Simulation summary

DD-r²SCANH+SOC gives Ag1 F6 Pb1 Rb1 in P312, No. 149 a calculated E_gap of 6.18 eV. BEEF-vdW predicts that orthorhombic Cu2GeSe3 (+1% (001) biaxial strain) has a calculated E_gap of 0.00 eV. In experiments on unstrained Cu2GeSe3 (Imm2), the band gap is 0.8 eV (thermal gap). HSE06 gives La1 O3 Y1 in P3m1, No. 156 (-0.75% (0001) biaxial strain) a calculated E_gap of 5.53 eV. HSEsol gives Hf2 N2 S1 in P-3m1, No. 164 a calculated E_gap of 1.64 eV. AM05 gives Fe1 Mn1 Ni4 in Pmmm, No. 47 a calculated E_gap of 0.00 eV. r²SCAN+D3(BJ) gives ordered In1.5Al0.5S3 in Cm, No. 8 (strained +1.2% in shear between [100] and [010]) (remark: doubtful: the cells may differ in a second way, such as a distortion that only some of them made, so their differences needn't come from the stated change) a calculated E_gap of 1.01 eV. HSE06 gives ordered Cs0.5Rb0.5SrP in P4mm, No. 99 a calculated E_gap of 1.65 eV. HSE06 predicts that Al5 N6 Sc1 in P3m1, No. 156 has a calculated E_gap of 4.24 eV.